[PET-OMAD-S (machine-learned potential)] Ga4AlSb5 [I-4m2]: elastic stiffness c44 = 35.61 GPa, ν_VRH = 0.265, empirically predicted hardness H_V = 4.058 GPa, longitudinal wave speed c_L in a polycrystal = 3.983 km/s, v_t (polycrystal) = 2.251 km/s, Debye temperature Θ_D from the average sound velocity = 243.6 K
[DFT (PBEsol)] Ta3B4 [Immm], substitutional iron on the tantalum site (FeTa) (7-fold site), 1 out of 15: D(E) averaged from about 0.4 eV below to about 0.4 eV above E_F = 0.290 states/eV per atom, spin polarization ratio near the Fermi energy = -11.23 %, net magnetic moment of the simulation cell (spin only) = 2.429 Bohr magnetons, largest atomic spin magnetic moment = 1.960 Bohr magnetons
[DFT (r2SCAN)] CaPd2Sn [Pmmn]: E_form = -0.75 eV atom⁻¹
[hybrid DFT (HSE06)] CuAg2TaSSe3 [Cm]: electron effective mass m* = 1.06 m0
[hybrid DFT (HSE06)] ordered W0.1Mo0.9 [P4/mmm]: calculated band-gap energy = 0.00 eV
[hybrid DFT (HSE06)] (100) Ca2CuO2Cl2 surface [I4/mmm], 3.8 Å thick (remark: doubtful: it includes the strain energy of another functional's geometry): surface energy per unit area = 0.58 J/m2
[DFT (PBEsol)] CdZn3O4 [I-42m], Sb substituting for Cd, 1 in 4: substitution energy E_sub = 1.19 eV
[hybrid DFT (HSE06)] Lu2Cu2In [P4/mbm], (101) surface, 9.8 Å film: electron work function = 3.26 eV